Simulation summary

| Formula | Symmetry | Case | Theory | Remark | Result |
|---|---|---|---|---|---|
| Cs3TmO3 | C2/m | - | r2SCAN | - | density ρ 5.51 g cm⁻³; energy relative to competing phases 20 meV per atom |
| La2ScCu2 | P4/mbm | - | PBE | - | density ρ 6.02 g cm⁻³; energy relative to competing phases 80 meV per atom; cohesive energy 4.03 eV atom⁻¹; D(EF) 1.16 per eV per atom |
| CuO₂Pd | I4₁/amd, No. 141 | - | r2SCAN | - | density ρ 7.20 g cm⁻³; energy relative to competing phases 31 meV per atom; cohesive energy 4.10 eV atom⁻¹; D(EF) 0.20 per eV per atom |
| B₂Bi₂O₇Zn | P4̄2₁m, No. 113 | - | r2SCAN+rVV10 | - | net magnetization 0.0 μ_B/atom |
| CdCsNdTe₃ | Cmcm, No. 63 | - | HSE06 | 4f levels left out | calculated Eg (direct) 2.26 eV |
| GdLa₂Ni₆ | P3̄m1, No. 164 | - | r2SCAN | - | shear modulus 35.3 GPa; elastic modulus 96 GPa |
| O₁₁P₄Sr | P1, No. 1 | - | DD-r2SCANH with spin-orbit coupling | - | calculated band gap 9.5 eV |
| LiAcSe2 | P3m1 | - | r2SCAN+rVV10 | - | volume per atom 31 Å^3/atom |
| BeLiSb | F4̄3m, No. 216 | - | HSE06, on r2SCAN's cells | - | HSE06 bandgap shift ΔEg for +1% in-plane strain -76 meV |
| KBaNb2Se6 | Cm | - | LDA | - | volume per atom 25 Å^3/atom |
| Ni2MnSe3 | P-6m2 | - | r2SCAN+rVV10 | - | density ρ 6.66 g cm⁻³; energy relative to competing phases 5 meV per atom; cohesive energy 4.11 eV atom⁻¹ |
| CrCuO₅P | C2/c, No. 15 | - | r2SCAN+U | - | transport spin polarization for the optimal current direction 0.0 %; max. AM spin splitting 0.00 eV; average altermagnetic spin splitting 0.000 eV; stabilization energy of the best altermagnetic state over the best non-altermagnetic state -3.4 meV per magnetic atom |
| NaO₈Sb₃ | P2, No. 3 | - | LDA | - | volume per atom 11 Å^3/atom |
| InNTh₃ | Pm3̄m, No. 221 | - | r2SCAN | - | density ρ 10.88 g cm⁻³; energy relative to competing phases 26 meV per atom; cohesive energy 5.83 eV atom⁻¹; D(EF) 0.87 per eV per atom |
| F₄Fe₂O₄Sr₃ | Imm2, No. 44 | - | r2SCAN+U | - | volume per atom 13 Å^3/atom |
| EuScO3 | Pnma | U: 5, valence: 3 | r2SCAN+U, with Eu³⁺ and U = 5 eV | - | energy position of the topmost occupied 4f state from r²SCAN+U -3.8 eV; energy position of the first unoccupied 4f state from r²SCAN+U 2.0 eV |